Formula  Case  Functional  Remark  Quadrupole coupling C_Q of ⁷¹Ga [MHz]  Field-gradient asymmetry η
amorphous InGaZnO$_4$ quenched at 270 K/ps  Ga atom (bonded to 5 O; 2.90 Å from the defect) at interstitial H (charge -1; as a hydroxyl; nearest metals Ga at 2.3 Å, Ga at 2.6 Å, In at 2.9 Å, Ga at 2.9 Å and Zn at 3.0 Å)  r2SCAN  such values missed their lab check; a learned potential made the glass; metals trap two of the electrons, and in HSE06 such forms are almost never as stable as charge +1; includes a lasting rearrangement of the glass  18.9  0.45